Compound  Space group  System  Theory  Conduction band minimum below the vacuum level [eV]
Ag2ZrTe3  C2/m  (100) surface, ending in Ag over Te, from the bulk band edges  HSE06  3.97
GdCuO$_2$(10$\bar{1}$0) surface  P6$_3$/mmc, no. 194  CuO$_2$-terminated, with 2 Gd beneath, from the bulk band edges  HSE06  1.89
tellurium(VI) oxide (TeO$_3$)  Pnna, no. 52  (100) slab, terminated by 2 O, with O beneath, from the bulk band edges  HSE06  7.87
pentahydroborite (CaB$_2$O(OH)$_6$·2H$_2$O)  -  (011) slab, H-terminated, with H beneath, from the bulk band edges  r2SCAN+rVV10  0.60
KTlO$_2$(21$\bar{3}$4) surface  R$\bar{3}$m, no. 166  KTlO$_2$-terminated, with KTlO$_2$ beneath, from the bulk band edges  r²SCAN  3.38
cesium lead fluorocarbonate (CsPb(CO$_3$)F)  P$\bar{6}$m2, no. 187  (0001) slab, PbCO$_3$-terminated, with CsF beneath, from the bulk band edges  r²SCAN  2.25
Li$_2$SeO$_4$·H$_2$O(001) surface  P2$_1$, no. 4  H-terminated, with O beneath, from the bulk band edges  HSE06  2.33
In$_2$Se$_5$(101) surface  I4/m, no. 87  Se-terminated, with In, Se and Se beneath, from the bulk band edges  r2SCAN+rVV10  4.29
α-Cu3V2O8  P-1  (001) surface, ending in O over O and Cu, from the bulk band edges  r²SCAN  5.60
RuGa3  P42/mnm  (111) surface, ending in 2 Ga over Ru, from the bulk band edges  HSE06  3.81
LaCrO3  R-3c  (10-11) surface, ending in half a plane of LaO over O, from the bulk band edges  r2SCAN+U  1.23
C6H3Li2N3O7  P21  (101) surface, ending in O over Li and OH, from the bulk band edges  HSE06  3.64
CrCl2  Pnnm  (010) surface, ending in Cl over Cr, from the bulk band edges  r2SCAN+U  4.33
Sr5As2OS  P4/mmm  (101) surface, ending in half a plane of Sr2O over Sr, from the bulk band edges  r2SCAN+rVV10  0.94
Na$_2$Mn(NH$_2$)$_4$(10$\bar{1}$) surface  P2$_1$/c, no. 14  H-terminated, with H and Mn beneath, from the bulk band edges  r²SCAN  1.37
Ca2B6O11  P21/c  (010) surface, ending in O over Ca, O and BO, from the bulk band edges  r²SCAN  0.51
Sr(AsF6)F  P-1  (1-10) surface, ending in F over F and F, from the bulk band edges  r²SCAN  4.23
YWN$_3$(001) surface  C2/c, no. 15  N-terminated, with 2 N beneath, from the bulk band edges  HSE06  3.22
KAgF4  I4/mcm  (100) surface, ending in 2 F over KAg, from the bulk band edges  r²SCAN  6.34
HgCdSe$_2$(100) surface  Pmn2$_1$, no. 31  HgCdSe$_2$-terminated, with HgCdSe$_2$ beneath, from the bulk band edges  HSE06  5.24
NbBr4  C2/m  (001) surface, ending in 2 Br over Br, from the bulk band edges  r2SCAN+rVV10  5.41
Sr$_3$CaCu$_4$O$_8$(111) surface  Pmmm, no. 47  terminated by half a plane of SrO, with CuO, SrO, CuO and CaO beneath, from the bulk band edges  r²SCAN  4.27
Zn$_2$HfO$_4$(20$\bar{1}$) surface  C2/m, no. 12  O-terminated, with Zn beneath, from the bulk band edges  HSE06  3.64
Cd$_7$ZnTe$_8$(110) surface  F$\bar{4}$3m, no. 216  Te-terminated, with half a plane of Cd$_4$Te$_2$ and Cd$_3$ZnTe$_4$ beneath, from the bulk band edges  HSE06  4.28